First-principles data

amorphous InGaZnO4 cooled from the melt at 3 K/ps, Ga atom (with a share of the trapped electrons; neighbours O at 1.86, 1.91 and 1.93 Å; nearest metal In at 2.80 Å; 1.83 Å from the defect) at an O vacancy holding one H (charge -1; as H on metal; the missing O was bonded to 1 In, 1 Ga and 1 Zn; nearest metals In at 1.7 Å, Ga at 1.8 Å, Zn at 2.1 Å, Zn at 2.8 Å and Ga at 3.1 Å) by r2SCAN meta-GGA (remark: a learned potential made the glass; metals trap two of the electrons, and in HSE06 such forms are almost never as stable as charge +1) => gain of s electrons in the atom's sphere (relative to the same atom without the defect) 0.08